First-principles data

With r2SCAN+rVV10, we obtain for V(110) on baddeleyite-structured ZrO$_{2}$(001) a spacing of 1.23 Å.
With r2SCAN+rVV10, we obtain for Cr(110) on baddeleyite-structured ZrO$_{2}$($\bar{1}$11) a spacing of 1.33 Å.
With r2SCAN+rVV10, we obtain for Ni(001) on SrMoO$_{4}$(112) a spacing of 1.44 Å.
With r2SCAN+rVV10, we obtain for Ru(0001) on ZnWO$_{4}$(010) a spacing of 1.93 Å.
Calculations on Zn(0001) on Hf-ended SrHfO$_{3}$(010) with r2SCAN+rVV10 yield a spacing of 2.50 Å.
Calculations on Rh(001) on HfGeO$_{4}$(001) with r2SCAN+rVV10 yield a spacing of 1.43 Å.
Calculations on Fe(110) on KTaO3(110) (cubic perovskite structure) with r2SCAN+rVV10 yield a spacing of 1.36 Å.
Calculations on W(110) on tetragonal zirconia-structured HfO$_{2}$(001) with r2SCAN+rVV10 yield a spacing of 1.71 Å.